First-principles data

Q: What does HSE06 hybrid DFT give for interstitial-type O defect near the boundary of non-crystalline HfO2 on non-crystalline InGa3Zn2O8 (0.1 Å inside amorphous HfO2 from interface 2, 1×Hf + 2×O bonding in charge state +2, 2×Hf + 1×In in charge state -2) (remark: one site in one model; a metastable level; not converged with the cell's size; this method missed its lab check)?
A: The trap energy ET − EV for the -1/-2 transition, with respect to the a-InGa3Zn2O8 valence band is 1.45 eV, the EC − Et (-1/-2, a-InGa3Zn2O8) is 1.41 eV, the trap energy ET − EV for the -1/-2 transition, with respect to the a-HfO2 valence band is 1.38 eV and the EC − Et (-1/-2, a-HfO2) is 4.17 eV.